Calculated properties

orthorhombic NbLaF7 in Pmmn, No. 59 / r²SCAN+rVV10 / ρ: 4.92 g/cm³ / E_hull (compound itself excluded from the hull): 53 meV per atom / cohesive energy (E_coh): 5.70 eV atom⁻¹
orthorhombic CN2S2Cl2 in Fmm2, No. 42 / r²SCAN+D4 / ρ: 1.92 g/cm³ / E_hull (compound itself excluded from the hull): 273 meV per atom
Y5Bi3 in P63/mcm / r2SCAN / ρ: 7.63 g/cm³ / cohesive energy (E_coh): 4.29 eV atom⁻¹ / density of states at the Fermi level: 0.59 per eV per atom
orthorhombic Li2RbCsSi4 in Imma, No. 74 / r2SCAN / ρ: 2.41 g/cm³ / cohesive energy (E_coh): 3.06 eV atom⁻¹
cubic PbSrLi2 in Fm-3m, No. 225 / r²SCAN+rVV10 / ρ: 5.48 g/cm³ / cohesive energy (E_coh): 2.58 eV atom⁻¹ / density of states at the Fermi level: 0.037 per eV per atom
orthorhombic NaCoPO4 (sodium cobalt phosphate) in Aem2, No. 39 / PBE / ρ: 2.95 g/cm³ / E_hull (compound itself excluded from the hull): 19 meV per atom / cohesive energy (E_coh): 4.97 eV atom⁻¹
orthorhombic K2P2S6 in Immm, No. 71 / r²SCAN+rVV10 / ρ: 2.19 g/cm³ / E_hull (compound itself excluded from the hull): -46 meV per atom / cohesive energy (E_coh): 3.54 eV atom⁻¹
TlAtF6 in R-3 / r2SCAN / ρ: 6.37 g/cm³ / E_hull (compound itself excluded from the hull): -65 meV per atom
monoclinic Zr5S9F2 in C2/m, No. 12 / r2SCAN / ρ: 3.28 g/cm³ / E_hull (compound itself excluded from the hull): 89 meV per atom / cohesive energy (E_coh): 5.61 eV atom⁻¹
RuB2 in Pnma / r²SCAN+rVV10 / ρ: 7.81 g/cm³ / E_hull (compound itself excluded from the hull): 110 meV per atom / cohesive energy (E_coh): 6.63 eV atom⁻¹ [expt.: RuB2 (Pmmn): density = 7.567 g/cm³ (X-ray)]
tetragonal CuRb2F4 in I4/mmm, No. 139 / r2SCAN / ρ: 4.38 g/cm³ / E_hull (compound itself excluded from the hull): 20 meV per atom / cohesive energy (E_coh): 3.80 eV atom⁻¹
Li2Pd2O3 in P-1 / r2SCAN / ρ: 5.64 g/cm³ / cohesive energy (E_coh): 4.00 eV atom⁻¹
trigonal Cu2Sr3H9 in P-3m1, No. 164 / PBEsol / ρ: 4.41 g/cm³ / density of states at the Fermi level: 0.20 per eV per atom
orthorhombic VPbCsO4 in Pnma, No. 62 / r2SCAN / ρ: 5.84 g/cm³ / E_hull (compound itself excluded from the hull): 15 meV per atom / cohesive energy (E_coh): 5.00 eV atom⁻¹
BiTeBr in P3m1 / optB86b-vdW / ρ: 6.61 g/cm³ / E_hull (compound itself excluded from the hull): -39 meV per atom [expt.: density = 6.65 g/cm³]
monoclinic ReKBr4Cl2 in C2/c, No. 15 / r2SCAN / ρ: 4.35 g/cm³ / E_hull (compound itself excluded from the hull): 15 meV per atom / cohesive energy (E_coh): 2.98 eV atom⁻¹ / density of states at the Fermi level: 0.35 per eV per atom